Simulation summary

| compound | case | method | average Mg–O bond length over 4 bonds to the defect Mg [angstrom] | bond length r(O–O) in the defect center [angstrom] |
|---|---|---|---|---|
| monoclinic ZrO2 | Mg substitutional on Zr, C1-symmetric defect with net charge 0 | PBEsol at r²SCAN's lattice | 2.084 | 1.477 |